Calculated properties

At the BEEF-vdW against the same mixture level, tetragonal intermetallic Sc2Ni2In [P4/mbm, no. 127] (compare: mixture) shows an E(compound) − E(competing-phase mixture) in BEEF-vdW of -19 meV/atom.

At the BEEF-vdW against the same mixture level, K5GdO4 [Pmmn] (compare: mixture) shows an E(compound) − E(competing-phase mixture) in BEEF-vdW of -5 meV/atom.